DFT results

Crystal	Symmetry	Case	Functional	Remark	Result	expt.
Y2Tc3Ru(10-10) surface	P6_3/mmc, No. 194	-	r²SCAN	-	surface energy 1.84 J/m2	-
EuPdIn2	Cmcm, No. 63	-	r²SCAN	-	shear modulus 28 GPa; Young's modulus 72 GPa	-
Li2S(11-26) surface	P6_3/mmc, No. 194	-	r²SCAN+D4	-	ionization potential 4.57 eV	-
Bi4Sb2Te3	P-3m1, No. 164	-	r²SCAN+D4	-	bulk modulus 34 GPa	-
Li2Ti3Pd2AuIn3	P3m1, No. 156	-	HSEsol	-	calculated band gap 0.71 eV	-
Ni11O12	P3112	-	r²SCAN+U	-	formation energy -1.14 eV/atom	-
LiIn3AlAs3Se2	Imm2	(001) surface	r²SCAN+rVV10	-	surface energy 0.48 J/m2	-
KMo2O4	P-1, No. 2	-	HSE	-	volume 13.3 Å³/atom	-
alpha-Ga2O3	R-3c, No. 167	temperature: 300, bands: hse06, carriers: electrons, doping: 19	perturbation theory (r²SCAN)	-	electronic permittivity, as AMSET was given it 4.0	-
AcTe	Pm-3m, No. 221	-	r²SCAN	-	volume 34.1 Å³/atom	-
Bi(IO3)(SeO4)	P21/c	-	r²SCAN+rVV10	-	magnetic moment 0.00 μB/atom	-
CsZnInAs2(100) surface	C2/m, No. 12	-	r²SCAN+rVV10	-	ionization potential 1.80 eV	-
Ca2Si	Fm-3m	(111) surface	r²SCAN	-	surface energy 0.55 J/m2	-
MoSCl	F-43m, No. 216	temperature: 300	Boltzmann equation in r²SCAN+rVV10	-	mean lattice thermal conductivity in r2SCAN with dispersion forces at 300 K 8 W/(m K); lattice thermal conductivity in its worst direction at 300 K by the Boltzmann equation in r2SCAN 7.98 W/(m K); ratio of the best direction's lattice thermal conductivity to the worst's at 300 K by the Boltzmann equation in r2SCAN 1.00; mean width of the phonons, as a share of their frequency, at 300 K by the Boltzmann equation in r2SCAN 0.51 %; share of the lattice thermal conductivity that is tunnelling between modes at 300 K by the Boltzmann equation in r2SCAN 1.33 %	-
Zn3Ru8Te19	Pmn2_1, No. 31	gap: own, wavelength: 365, period: 100, width: 30, height: 150	Meep, on r²SCAN+rVV10	-	wire-grid extinction ratio at 365 nm 46.6 dB; wire-grid transmittance at 365 nm 61 %	-
BaZn3GeN4	Cm, No. 8	-	r²SCAN	-	magnetic moment 0.00 μB/atom	-
ullmannite-type BiIrTe	-	temperature: 600, bands: hse06, carriers: holes, doping: 19	phonons at Γ and the response to a field (r²SCAN+rVV10)	-	static permittivity, as AMSET was given it 30.4; polar phonon's effective energy 19 meV	-
chalcopyrite ZnGeAs2	I-42d, No. 122	temperature: 300	r²SCAN	-	lattice thermal conductivity in its best direction at 300 K by the Boltzmann equation in r2SCAN 20.21 W/(m K); mean lattice thermal conductivity with one isotope of each element at 300 K by the Boltzmann equation in r2SCAN 20.26 W/(m K); share of the heat-carrying phonons' scattering that is by four-phonon collisions at 300 K by the Boltzmann equation in r2SCAN 8.2 %; free path beyond which half of the heat is carried at 300 K by the Boltzmann equation in r2SCAN 212.9 nm; lattice thermal conductivity along a at 300 K by the Boltzmann equation in r2SCAN 19.35 W/(m K); lattice thermal conductivity along b at 300 K by the Boltzmann equation in r2SCAN 19.35 W/(m K)	thermal conductivity 0.11 W/(cm K) (300 K)
TlSr2LaHf2Zr2O12	P1, No. 1	temperature: 300	Boltzmann equation in the hybrid HSE06	-	mean lattice thermal conductivity at 300 K by the Boltzmann equation in HSE06 2.11 W/(m K); lattice thermal conductivity in its worst direction at 300 K by the Boltzmann equation in HSE06 2.01 W/(m K); ratio of the best direction's lattice thermal conductivity to the worst's at 300 K by the Boltzmann equation in HSE06 1.11; mean width of the phonons, as a share of their frequency, in HSE06 at 300 K 3.6 %; share of the lattice thermal conductivity that is tunnelling between modes at 300 K by the Boltzmann equation in HSE06 26.07 %	-
Al4As2S3	Cmc2_1, No. 36	-	r²SCAN+rVV10	-	calculated least direct gap 2.71 eV	-
ZrTi5N6	C2/m, No. 12	-	r²SCAN	-	magnetic moment 0.00 μB/atom	-
WSeS	P-3m1	carriers: holes	a thermal average over PBEsol's bands (fitted to HSE06's)	-	holes' conductivity mass on HSE06's bands 0.652 mₑ	-
K3Zn7TlSn6Sb10(10-10) surface	R3c, No. 161	-	r²SCAN	may be polar	surface energy 0.40 J/m2	-
Ag2In4Se7	C2	-	r²SCAN+rVV10	-	volume 28.1 Å³/atom	-